Simulation summary

Mn2Fe (C2/c)
functional: r2SCAN
ħω_p: 2.93 eV
RMS Fermi velocity: 2.63 ×10⁵ m/s
ρ0λ product: 16.4 ×10⁻¹⁶ Ω m²
minimum plasma energy ħω_p: 2.61 eV
Drude plasma energy (maximum over directions): 3.16 eV
ρλ product along the best axis: 13.7 ×10⁻¹⁶ Ω m²

CuMgPt2 (#123)
functional: r2SCAN
ħω_p: 6.42 eV
RMS Fermi velocity: 7.52 ×10⁵ m/s
ρ0λ product: 9.63 ×10⁻¹⁶ Ω m²
minimum plasma energy ħω_p: 6.10 eV
Drude plasma energy (maximum over directions): 6.58 eV
ρλ product along the best axis: 9.32 ×10⁻¹⁶ Ω m²

In3IrSc3Si2 (#189)
functional: r2SCAN
ħω_p: 2.84 eV
RMS Fermi velocity: 4.77 ×10⁵ m/s
ρ0λ product: 30.0 ×10⁻¹⁶ Ω m²
minimum plasma energy ħω_p: 2.78 eV
Drude plasma energy (maximum over directions): 2.96 eV
ρλ product along the best axis: 23.3 ×10⁻¹⁶ Ω m²

HfN2Ti (#194)
functional: r2SCAN
ħω_p: 0.86 eV
RMS Fermi velocity: 3.04 ×10⁵ m/s
ρ0λ product: 229 ×10⁻¹⁶ Ω m²
minimum plasma energy ħω_p: 0.81 eV
Drude plasma energy (maximum over directions): 0.94 eV
ρλ product along the best axis: 199 ×10⁻¹⁶ Ω m²

CdCsF6Zn (#74)
functional: r2SCAN
ħω_p: 1.25 eV
RMS Fermi velocity: 1.98 ×10⁵ m/s
ρ0λ product: 70.9 ×10⁻¹⁶ Ω m²
minimum plasma energy ħω_p: 1.09 eV
Drude plasma energy (maximum over directions): 1.49 eV
ρλ product along the best axis: 58.2 ×10⁻¹⁶ Ω m²

CuGeSr (#187)
functional: r2SCAN
ħω_p: 4.78 eV
RMS Fermi velocity: 5.91 ×10⁵ m/s
ρ0λ product: 14.7 ×10⁻¹⁶ Ω m²
minimum plasma energy ħω_p: 2.17 eV
Drude plasma energy (maximum over directions): 5.65 eV
ρλ product along the best axis: 11.3 ×10⁻¹⁶ Ω m²

GdNiSb2 (#129)
functional: r2SCAN
ħω_p: 3.56 eV
RMS Fermi velocity: 4.54 ×10⁵ m/s
ρ0λ product: 19.8 ×10⁻¹⁶ Ω m²
minimum plasma energy ħω_p: 2.02 eV
Drude plasma energy (maximum over directions): 4.12 eV
ρλ product along the best axis: 15.2 ×10⁻¹⁶ Ω m²

CeFeGe3 (#107)
functional: r2SCAN
ħω_p: 2.82 eV
RMS Fermi velocity: 3.43 ×10⁵ m/s
ρ0λ product: 25.7 ×10⁻¹⁶ Ω m²
minimum plasma energy ħω_p: 2.69 eV
Drude plasma energy (maximum over directions): 3.07 eV
ρλ product along the best axis: 18.9 ×10⁻¹⁶ Ω m²

HfGa3 (I4/mmm)
functional: r2SCAN
ħω_p: 5.04 eV
RMS Fermi velocity: 8.49 ×10⁵ m/s
ρ0λ product: 17.9 ×10⁻¹⁶ Ω m²
minimum plasma energy ħω_p: 3.94 eV
Drude plasma energy (maximum over directions): 5.51 eV
ρλ product along the best axis: 15.3 ×10⁻¹⁶ Ω m²

GaGePd2Sr (#129)
functional: r2SCAN
ħω_p: 5.06 eV
RMS Fermi velocity: 6.07 ×10⁵ m/s
ρ0λ product: 12.1 ×10⁻¹⁶ Ω m²
minimum plasma energy ħω_p: 4.03 eV
Drude plasma energy (maximum over directions): 5.50 eV
ρλ product along the best axis: 10.0 ×10⁻¹⁶ Ω m²

Al3AuTi2 (#166)
functional: r2SCAN
ħω_p: 3.66 eV
RMS Fermi velocity: 3.40 ×10⁵ m/s
ρ0λ product: 14.0 ×10⁻¹⁶ Ω m²
minimum plasma energy ħω_p: 3.55 eV
Drude plasma energy (maximum over directions): 3.88 eV
ρλ product along the best axis: 12.4 ×10⁻¹⁶ Ω m²

BaIr2As2 (C2/c)
functional: r2SCAN
ħω_p: 2.17 eV
RMS Fermi velocity: 3.69 ×10⁵ m/s
ρ0λ product: 40.8 ×10⁻¹⁶ Ω m²
minimum plasma energy ħω_p: 1.77 eV
Drude plasma energy (maximum over directions): 2.59 eV
ρλ product along the best axis: 28.9 ×10⁻¹⁶ Ω m²

IrNi2Zn (#65)
functional: r2SCAN
ħω_p: 4.69 eV
RMS Fermi velocity: 3.56 ×10⁵ m/s
ρ0λ product: 8.92 ×10⁻¹⁶ Ω m²
minimum plasma energy ħω_p: 3.94 eV
Drude plasma energy (maximum over directions): 5.35 eV
ρλ product along the best axis: 7.92 ×10⁻¹⁶ Ω m²

As2Ni7Te (#139)
functional: r2SCAN
ħω_p: 4.21 eV
RMS Fermi velocity: 3.72 ×10⁵ m/s
ρ0λ product: 10.7 ×10⁻¹⁶ Ω m²
minimum plasma energy ħω_p: 1.95 eV
Drude plasma energy (maximum over directions): 4.97 eV
ρλ product along the best axis: 7.76 ×10⁻¹⁶ Ω m²

FeMnNZn (#160)
functional: r2SCAN
ħω_p: 2.78 eV
RMS Fermi velocity: 2.52 ×10⁵ m/s
ρ0λ product: 19.5 ×10⁻¹⁶ Ω m²
minimum plasma energy ħω_p: 2.59 eV
Drude plasma energy (maximum over directions): 2.87 eV
ρλ product along the best axis: 17.9 ×10⁻¹⁶ Ω m²

Ga2Gd3HgMg3 (#189)
functional: r2SCAN
ħω_p: 2.03 eV
RMS Fermi velocity: 3.14 ×10⁵ m/s
ρ0λ product: 39.9 ×10⁻¹⁶ Ω m²
minimum plasma energy ħω_p: 1.09 eV
Drude plasma energy (maximum over directions): 3.17 eV
ρλ product along the best axis: 17.4 ×10⁻¹⁶ Ω m²